## cubic barium zirconate (#221), uniaxial [111] strain of -1.2%
rigid-ion Morse (force field) results
energy relative to the unstrained cell: 1.443 meV/atom
uniaxial stress, positive in tension: -2.600 GPa

## Ba2SrTi3O9 (Pmm2), -3.6% uniaxial strain along [001], other dimensions held
rigid-ion Morse (force field) results
remark: doubtful
energy relative to the unstrained cell: 13.48 meV/atom
uniaxial stress, positive in tension: -10.14 GPa

## zinc-blende beryllium selenide (#216), uniaxial [110] strain of -1%
PET-OMAD-S (machine-learned potential) results
energy relative to the unstrained cell: 0.763 meV/atom
uniaxial stress, positive in tension: -1.406 GPa

## Al2InN3 (#186), applied [1-100]–[0001] shear of +1.12%
GGA-PBEsol results
energy relative to the unstrained cell: 0.337 meV/atom
shear stress: 0.796 GPa

## Bi4Mg4SrBa (#164), uniaxial [1-100] strain of -1.2%
MACE-MPA-0+D3(BJ) (machine-learned potential) results
energy relative to the unstrained cell: 0.753 meV/atom
uniaxial stress, positive in tension: -0.620 GPa

## Mo2WN3 (#164), +0.8% biaxial strain parallel to (0001)
PET-MAD-S 1.6 (machine-learned potential) results
energy relative to the unstrained cell: 2.032 meV/atom
mean in-plane stress, positive in tension: 3.989 GPa

## Sn4Ge9Si3 (#8), -3% biaxial strain parallel to (100)
MACE-MPA-0 (machine-learned potential) results
energy relative to the unstrained cell: 18.38 meV/atom
mean in-plane stress, positive in tension: -4.019 GPa

## ZnMgO2 (#156), +2% biaxial strain in (0001), no Poisson relaxation
rigid-ion Morse (force field) results
energy relative to the unstrained cell: 8.744 meV/atom
mean in-plane stress, positive in tension: 5.677 GPa